Computed values

## a-HfO<sub>2</sub>/a-In<sub>3</sub>GaZn<sub>2</sub>O<sub>8</sub> interface with a nearby indium vacancy, 3.2 Å into the amorphous In3GaZn2O8 from interface 1
DFT-HSE06 results
remark: one site in one model; the glass itself may hold the carrier; includes a wider rearrangement of the stack; a broken-symmetry spin state; this method missed its lab check
transition level above valence band of amorphous In3GaZn2O8 (+2/+1): 0.16 eV